DFT results

* monoclinic YAl3O6 [#12], -3.6% equibiaxial strain in (001), other strain components zero: r²SCAN mean electron effective mass 0.44 electron masses
* hexagonal BaCl2 (barium dichloride) [#189], -1.5% [11-20] uniaxial strain: LAK mean electron effective mass 0.58 electron masses
* orthorhombic CdHg2Zn2S5 [#44], (010) plane strained biaxially by +0.75%: mBJ mean electron effective mass 0.23 electron masses
* tetragonal CdSiAs2 (cadmium silicon diarsenide) [#122], keeping the ZnSiAs2 lattice: DFT-LDA mean electron effective mass 0.30 electron masses
* cubic NaLiSe [#216]: GLLB-SC mean electron effective mass 0.32 electron masses
* monoclinic NaMgAlS3 [#15]: GGA-PBEsol mean electron effective mass 0.25 electron masses
* AgAlSeS [I212121]: LAK mean electron effective mass 0.23 electron masses
* Sb2S3, sheet, +2% uniaxial strain in its plane, at right angles to a shortest lattice vector: DFT-LDA mean electron effective mass 0.21 electron masses
* tetragonal Na2TaNbO6 [#123]: optB88-vdW mean electron effective mass 0.40 electron masses
* CdCaH2F2 [Cmmm]: PBE+D3(BJ) mean electron effective mass 0.45 electron masses
* tetragonal GeSiO4 [#113], under an applied pressure of 2.5 GPa: GGA-PBE mean electron effective mass 0.36 electron masses
* c-indium sesquioxide, (001) plane strained biaxially by -3%: GGA-PBEsol mean electron effective mass 0.18 electron masses [measured: unstrained In2O3 (cubic, Ia-3): electron mass = 0.3 m_e]
* MgB2H8 [P42nm], -0.5% biaxial strain in the (100) plane: optB86b-vdW mean electron effective mass 0.62 electron masses
* rhombohedral MnZrO3 [#161], (0001) plane strained biaxially by -1%: r²SCAN (remark: doubtful) mean electron effective mass 1.92 electron masses
* monoclinic MgGeN2 (magnesium germanium nitride) [#14], +2% equibiaxial strain in (010), other strain components zero: GGA-PBEsol mean electron effective mass 0.23 electron masses
* orthorhombic K2CuSb [#63], (001) plane strained biaxially by -1%: GGA-PBEsol mean electron effective mass 0.42 electron masses
* rhombohedral InGaAl2O6 [#155], R32-type order, 100% pairs of dissimilar atoms: PBEsol+D3(BJ) mean electron effective mass 0.28 electron masses
* monoclinic HfSiO4 (hafnium orthosilicate) [#15], keeping the GeSiO4 lattice: GGA-PBEsol mean electron effective mass 0.56 electron masses
* tetragonal BaCaHf2O6 [#123], keeping the BaSrHf2O6 lattice: r²SCAN mean electron effective mass 0.50 electron masses
* trigonal HgCd3S3Se [#156]: GGA-PBE mean electron effective mass 0.05 electron masses
* tetragonal Sr3Hf2SnO9 [#123], under an applied pressure of 2.5 GPa: LAK mean electron effective mass 0.45 electron masses
* rhombohedral Cd5ZnS6 [#146], -3% equibiaxial strain in (0001), other strain components zero: PBE+D3(BJ) mean electron effective mass 0.14 electron masses
* orthorhombic AgBF4 (silver fluoroborate) [#63]: PBEsol+U mean electron effective mass 0.61 electron masses
* tetragonal ZrO2 (zirconium oxide) [#137], +3% [110] uniaxial strain: DFT-LDA mean electron effective mass 0.73 electron masses
* triclinic K2Li8NbSbO10 [#1]: LDA+U mean electron effective mass 0.84 electron masses
* tetragonal Ba4Hf2ZrTiO12 [#107], uniaxially strained by -1.5% along [100], zero transverse strain: GGA-PBE mean electron effective mass 0.71 electron masses
* tetragonal ZnSnO2 [#99]: LDA+U (remark: doubtful) mean electron effective mass 0.34 electron masses
* orthorhombic Ta2O5 (tantalum(V) oxide) [#59], (010) plane strained biaxially by -1%: GGA-PBE mean electron effective mass 0.43 electron masses
* Cd2MgF6 [P-3m1]: GGA-PBEsol mean electron effective mass 0.45 electron masses
* spinel disodium molybdate, uniaxially strained by +1% along [001], zero transverse strain: LAK (remark: doubtful) mean electron effective mass 4.80 electron masses
* Li16Sb2N8O [R-3], at 9 GPa: PBE+D3 mean electron effective mass 0.40 electron masses
* h-BN [P63/mmc], -0.8% uniaxial strain along [1-100]: non-SCC DFTB+LJ (tight binding) mean electron effective mass 0.57 electron masses